Simulation summary

- Fe4ScSi2 (space group Pnnm): r²SCAN current spin polarization P (maximized over direction) 0.0 %, largest altermagnetic splitting between spin-up and spin-down bands 0.00 eV, average altermagnetic spin splitting 0.000 eV, energy of the lowest non-altermagnetic order relative to the lowest altermagnetic order -44.5 meV per magnetic atom
- GaNiLu (space group Pnma): r²SCAN ΔE_f -0.7 eV per atom
- GaBr (space group Pnma): HSE computed energy gap 1.6 eV
- NaVO2 (space group R-3m): r2SCAN+U+rVV10 mass density 4.25 g cm⁻³
- MgCaLi4O4 (space group P-3m1): HSE computed energy gap 6.1 eV
- Yb2CsBr5 (space group I4/mcm), gap: own, wavelength: 589, thickness: 500: r2SCAN+rVV10 with independent particles and r2SCAN+rVV10's gap, where absorption reaches 1 per μm photon energy at α = 1 × 10⁴ cm⁻¹ 1.19 eV
- H5O2Cl3 (space group P2/m): r2SCAN+D4 V/N 15 A^3/atom
- TlPt2 (space group Fd-3m): r²SCAN V/N 19 A^3/atom
- KCr(C2O4)2·2H2O (space group C2/m): r2SCAN+U+rVV10 (remark: the magnetic order is undecided) maximum local magnetic moment 2.43 μB, saturation magnetization 0.00 T, energy of the lowest non-ferromagnetic order relative to the ferromagnetic state 0.0 meV per magnetic atom
- Al2CuMn (space group Fm-3m), non-spin-polarized: r²SCAN V/N 12 A^3/atom
- MgH2 (space group Pmmm): r²SCAN mass density 1.20 g cm⁻³, cohesive energy per atom 2.23 eV per atom [observed: MgH2 (P42/mnm): cohesive energy 2.27 eV per atom; MgH2 (tetragonal, P42/mnm): density 1.45 g/cm³ (298 K)]
- KIrF7 (space group R3): r²SCAN V/N 15 A^3/atom
- KBe4AsSe3 (space group Amm2): r²SCAN V/N 22 A^3/atom
- ThCaCs2O4 (space group P2/m): r²SCAN V/N 20 A^3/atom
- CuMnP (space group P4/nmm): r2SCAN+rVV10 V/N 14 A^3/atom
- VMoF6 (space group P312): r2SCAN+U ΔE_f -3.0 eV per atom